Calculations on the Mg₂AgCuAs₂(001) surface [No. 115] (6.6 Å film) with PBE yield a ⟨d$_{NN}$⟩ of 2.816 Å, a slab thickness between the outermost nuclei of 4.002 Å and a smallest interatomic separation of 2.798 Å. Calculations on a MgZnSe$_2$(11-20) slab [P3m1] (6.2-Å-thick slab) with PBE yield a ⟨d$_{NN}$⟩ of 2.463 Å, a slab thickness between the outermost nuclei of 4.513 Å and a smallest interatomic separation of 2.396 Å. Calculations on the (11-20) surface of PdAg3 [P-6m2] (7.1 Å film) with PBEsol yield a ⟨d$_{NN}$⟩ of 2.727 Å, a slab thickness between the outermost nuclei of 5.598 Å and a smallest interatomic separation of 2.607 Å. Calculations on a MgCdSe$_2$(10-10) slab [P6$_3$mc] (11.2-Å-thick slab) with PBE yield a ⟨d$_{NN}$⟩ of 2.562 Å, a slab thickness between the outermost nuclei of 10.75 Å and a smallest interatomic separation of 2.445 Å.